crystal & symmetry & system & functional & remark & result \\
\hline
CrB-type zirconium monosilicide & - & (100) facet, 11.2-Å-thick slab & r2SCAN & - & DOS within ~0.2 eV of E$_F$ 0.606 states/eV per atom \\
Pt$_2$Te (platinum telluride) & P6$_3$/mmc & (0001) facet, 13.0-Å-thick slab & rVV10 & - & DOS within ~0.2 eV of E$_F$ 0.428 states/eV per atom \\
ordered Zr$_{0.5}$Ti$_{0.5}$Si$_{0.5}$Ge$_{0.5}$ & Pm & (010) facet, 5.5-Å-thick slab & PBEsol & doubtful & DOS within ~0.2 eV of E$_F$ 0.458 states/eV per atom \\
LaMnFeSi$_2$ (lanthanum manganese iron silicide) & I$\bar{4}$m2 & - & HSE06 & - & DOS within ~0.2 eV of E$_F$ 0.415 states/eV per atom; spin polarisation in the vicinity of the Fermi level -38.89 %; maximum spin magnetic moment on a single atom 3.920 Bohr magnetons \\
FeIr2Pt & I-4m2 & - & r2SCAN & - & DOS within ~0.2 eV of E$_F$ 0.671 states/eV per atom; average band velocity magnitude at E$_F$ 3.469 10⁵ m/s; spin polarisation in the vicinity of the Fermi level -12.78 %; maximum spin magnetic moment on a single atom 3.222 Bohr magnetons \\
intermetallic MgAu$_2$Bi & P4/mmm & - & LDA & - & DOS within ~0.2 eV of E$_F$ 0.321 states/eV per atom; average band velocity magnitude at E$_F$ 9.053 10⁵ m/s \\
intermetallic La$_2$Pd$_3$Zn$_6$ & P$\bar{6}$2m & (10$\bar{1}$0) facet, 13.2-Å-thick slab & PBEsol & doubtful & DOS within ~0.2 eV of E$_F$ 0.493 states/eV per atom \\
intermetallic BaAg$_2$ & P6/mmm & (11$\bar{2}$0) facet, 14.4-Å-thick slab & HSE06 & - & DOS within ~0.2 eV of E$_F$ 0.298 states/eV per atom \\
intermetallic Ti$_4$MnRh$_3$ & P4/mmm & (110) facet, 10.5-Å-thick slab & r²SCAN+rVV10 & - & DOS within ~0.2 eV of E$_F$ 0.786 states/eV per atom \\
MgLa2Co2 & Immm & (010) surface, 5.7 Å film & r2SCAN & - & DOS within ~0.2 eV of E$_F$ 0.727 states/eV per atom \\
La$_2$IrRhB$_2$N$_2$ & P$\bar{4}$m2 & - & r²SCAN+SOC & - & DOS within ~0.2 eV of E$_F$ 0.201 states/eV per atom \\
CuHfP2 & P4/nmm & - & r2SCAN & - & DOS within ~0.2 eV of E$_F$ 0.284 states/eV per atom \\
TiVMo2N4 & P3m1 & (11-20) surface, 7.0 Å film & AM05 & - & DOS within ~0.2 eV of E$_F$ 0.517 states/eV per atom \\
intermetallic MgFe$_4$Sn$_6$ & I$\bar{4}$2m & (100) facet, 9.8-Å-thick slab & optB88-vdW & - & DOS within ~0.2 eV of E$_F$ 0.766 states/eV per atom; maximum spin magnetic moment on a single atom 2.681 Bohr magnetons \\
intermetallic CaPd$_2$In$_7$ & I4/mmm & (100) facet, 9.2-Å-thick slab & r2SCAN & doubtful & DOS within ~0.2 eV of E$_F$ 0.601 states/eV per atom \\
Zr4ZnIn & C2/m & - & PBEsol & - & DOS within ~0.2 eV of E$_F$ 0.913 states/eV per atom; G$_{VRH}$ 42.59 GPa; Hill-averaged Young's modulus 112.3 GPa; isotropic Poisson ratio (VRH) 0.318; speed of sound (longitudinal, polycrystalline) 4.668 km/s; v$_t$ (polycrystal) 2.412 km/s \\
SrAl$_2$H$_2$ (strontium aluminum hydride) & - & (11$\bar{2}$0) thin film, roughly 14 angstroms thick & LDA & - & DOS within ~0.2 eV of E$_F$ 0.293 states/eV per atom \\
intermetallic HfZr$_2$Rh$_3$ & - & (001) thin film, thickness: approx. 15 Å, indexing: ordered cell & rev-vdW-DF2 & - & DOS within ~0.2 eV of E$_F$ 0.555 states/eV per atom \\
MgLa$_2$IrO$_6$ (magnesium lanthanum iridium oxide) & - & (010) thin film, ~8 Å thick, outermost O replaced by Se & optB88-vdW & - & DOS within ~0.2 eV of E$_F$ 0.190 states/eV per atom; spin polarisation in the vicinity of the Fermi level 54.47 %; maximum spin magnetic moment on a single atom 0.283 Bohr magnetons \\
intermetallic Mg$_2$LaZn$_2$Sn$_2$ & - & (11$\bar{2}$0) thin film, around 9 Å in thickness, indices relative to the ordered structure's axes, outermost Mg exchanged for Li & PBEsol & - & DOS within ~0.2 eV of E$_F$ 0.321 states/eV per atom \\
Mn3Ga2Al2 & C2/m & (100) surface, 8.1 Å film & PBEsol & - & DOS within ~0.2 eV of E$_F$ 0.651 states/eV per atom; spin polarisation in the vicinity of the Fermi level -1.10 %; maximum spin magnetic moment on a single atom 3.067 Bohr magnetons \\
Ti2Rh6B & Fm-3m & (111) surface, 18.0 Å film & PBEsol & - & DOS within ~0.2 eV of E$_F$ 0.729 states/eV per atom \\
intermetallic Au$_3$In$_2$Bi & Cmcm & (010) facet, 3.8-Å-thick slab & PBEsol & - & DOS within ~0.2 eV of E$_F$ 0.460 states/eV per atom \\
CaF2-type iron disilicide & - & (110) facet, 5.7-Å-thick slab & TM & - & DOS within ~0.2 eV of E$_F$ 0.703 states/eV per atom \\